[DD-r²SCAN] wurtzite GaN (P63mc), Fe on Ga's site next to interstitial H, net spin 5 μB at charge +1 and 4 μB at charge 0, in a metastable form at charge 0 (remark: a lower electronic state was found; such barriers missed their lab check, and real ones can be far lower): Marcus barrier height for electron trapping at the defect with charge +1 = 0.31 eV, hole capture barrier Eb (classical, CCD, initial charge state q = 0) = 0.88 eV, Marcus barrier height for hole trapping at the defect with charge 0 = 0.27 eV
[DD-r²SCAN] c-silicon, gallium–gold complex (Ga_Si–Au_Si), net spin 2 μB at charge 0 and 1 μB at charge -1 (remark: the spin is unsure; such barriers missed their lab check, and real ones can be far lower): Marcus barrier height for electron trapping at the defect with charge 0 = 0.21 eV, Marcus barrier height for hole trapping at the defect with charge -1 = 0.50 eV
[HSE06] m-hafnium oxide, tin–carbon complex (Sn_Hf–C_O), on the O site with 4 Hf neighbours at a mean 2.20 Å, net spin 2 μB at charge 0 and 1 μB at charge -1, in a metastable form at charge 0 (remark: one charge is never the lowest (negative U); such barriers missed their lab check, and real ones can be far lower): Marcus barrier height for electron trapping at the defect with charge 0 = 1.12 eV
[HISS] sphalerite zinc selenide, tin substitutional on zinc (Sn_Zn), net spin 0 μB at charge +2 and 1 μB at charge +1 (remark: such barriers missed their lab check, and real ones can be far lower): Marcus barrier height for electron trapping at the defect with charge +2 = 0.24 eV, hole capture barrier Eb (classical, CCD, initial charge state q = +1) = 0.50 eV, Marcus barrier height for hole trapping at the defect with charge +1 = 0.37 eV